Formula; Space group; Case; Theory; Remark; Result
monoclinic ZrO2; P21/c; Al on Zr's site next to La on Zr's site, charge -1, spin 1/2, about C1 symmetry, nucleus: Al with 6 O at 1.86 to 2.16 Å, part of the defect, 1.88 Å from the atom with the most spin; HSE06 hybrid DFT; "this charge is never the stable one; the isotropic part lacks core polarization"; "²⁷Al principal hyperfine constant Aii (smallest in magnitude) -10.9 MHz; intermediate-magnitude principal component of A(²⁷Al) -13.1 MHz; largest-magnitude principal value of the ²⁷Al hyperfine tensor -13.7 MHz"
α-quartz SiO2; P3221; Hg on Si's site, charge +1, spin 3/2, about C1 symmetry, nucleus: Si with 4 O at 1.60 to 1.67 Å, 1.67 Å from the atom with the most spin; PBEsol on HSE06 geometries; "a lower, rearranged state exists; the ground state is unsure"; net spin within the atom's Voronoi cell -0.002 electrons
transition structure for formation of TiHF3 and GeH3F via gas-phase ligand exchange of TiF4 with GeH4; -; singlet path; ωB97X-D3(BJ); -; "r(Ti–F) for the bond being broken 1.98 angstrom; Ti-F Mayer bond order (breaking bond) 0.45; r(Ge–H) for the bond being broken 1.84 angstrom; Ge-H Mayer bond order (breaking bond) 0.36; incipient Ti–H bond distance 1.77 angstrom; Mayer bond index for the forming Ti-H bond 0.59"
amorphous Ga-Zn oxide (Ga:Zn = 2:1); -; "Zn atom (neighbours O at 1.92, 1.96, 1.98 and 2.11 Å; nearest metal Ga at 2.69 Å; 3.39 Å from the defect) at interstitial H (charge +1; as a hydroxyl; nearest metals Ga at 2.5 Å, Zn at 2.6 Å, Ga at 3.2 Å, Zn at 3.3 Å and Ga at 3.3 Å)"; HSE06 ΔSCF on r²SCAN geometries; "not checked against measurements; a learned potential made the glass; includes a lasting rearrangement of the glass; without the cell's charged background, about 0.2 eV higher per unit of positive charge"; Zn 2p BE shift vs. mean Zn BE of the defect-free film 0.08 eV
TiN; Fm-3m, No. 225; (553) facet, unreconstructed, vicinal to Ti-ended (111), lowest-energy edge termination in PBEsol at midway chemical potentials, whose least coordinated atom is Ti with 3 neighbours, with 0.67 more N atoms per period than the crystal and its terraces would have; RPBE on rescaled PBEsol geometries; not checked against measurements; surface energy (chemical potentials midway between the pure elements' limits) 2.83 J/m²
amorphous mixed oxide of indium, gallium and zinc in the atomic proportions 5:1:3; -; "O atom (bonded to 3 In and 1 Zn; to 3 In without the defect; 2.96 Å from the defect) at an O vacancy holding one H (charge -1; as H on metal; the missing O was bonded to 2 In and 2 Zn; nearest metals In at 1.7 Å, In at 2.0 Å, Zn at 2.3 Å, Zn at 2.9 Å and Ga at 3.6 Å)"; LAK on r²SCAN geometries; "such values missed their lab check; a learned potential made the glass; it may ionize in a larger cell; metals trap two of the electrons, and in HSE06 such forms are almost never as stable as charge +1"; ¹⁷O quadrupolar coupling constant C_Q 2.69 MHz
bixbyite In2O3; -; nearest-neighbor v_In–v_O pair, on the In site with 6 O neighbours at a mean 2.19 Å, net spin 2 μB at charge +3 and 1 μB at charge +2; HISS + one-dimensional multiphonon theory with HSE06 coupling; "the same atoms are lower as another defect; other routes probably dominate; such values missed their lab check badly, and real capture can be far faster"; σn(T = 300 K) for direct multiphonon capture of an electron at a defect of charge +3 1.9e-19 cm²
fluorinated m-HfO2(001) with 7.6 bridging F/nm²; -; "N atom (in H6NSi2; bonded to 2 Si, and to Hf of the surface) of reacted trisilylamine (split into H6NSi2 (on Hf) and SiH3 (on O)), coverage 0.95 per nm²"; r²SCAN ΔSCF on r²SCAN+rVV10 geometries; "its lab check passed, but had no case like this; one of several forms of this termination; the surface is metastable, as it has a lower form; other products may be lower"; N 1s BE (vs. E_vac of the adsorbate-free surface, one-point calibration to experiment) 402.30 eV
heavily cadmium-doped SiGe (F-43m, 1.5×10²¹ dopant atoms/cm³ on 6.25% of the germanium sites); -; ordered alloy, periodic array of neutral dopants, at the undoped r2SCAN lattice, no spin-orbit coupling; r2SCAN meta-GGA; not checked against measurements; L-valley offset from the conduction band edge in the undoped material 0.421 eV
SiH(NMe2)3 adsorbed on GaN(0001), with NH2 on three in four of the top Ga atoms and NH3 on the rest; -; coverage 0.95 per nm², intact; ωB97M-V//r²SCAN+rVV10; "not checked against measurements; the slab has an unscreened polarization field"; adsorption energy, negative when adsorption is favourable -0.70 eV
regular network Si-O bond near the interface of a-SiO2 with an a-Al2O3 overlayer; -; 0.4 Å into the amorphous Al2O3 from interface 1, total charge 0, reaction: Si-O + HF → Si-F + H-O; HSE06 + transition-state theory with a kT/h prefactor; "one path at one site in one model; an end point may not be fully relaxed; not checked against measurements"; "zero-point-corrected log10 of the reverse reaction rate in s⁻¹ at 125 °C 2.8; zero-point-corrected log10 of the reverse reaction rate in s⁻¹ at 400 °C 7.2"
zinc-blende GaAs; F-43m; Na on Ga's site, net spin 1 μB at charge -1 and 0 μB at charge -2; DD-r²SCAN; "other motions may carry the capture; from an extrapolated curve; such barriers missed their lab check, and real ones can be far lower"; Marcus barrier for electron capture in charge state -1 0.42 eV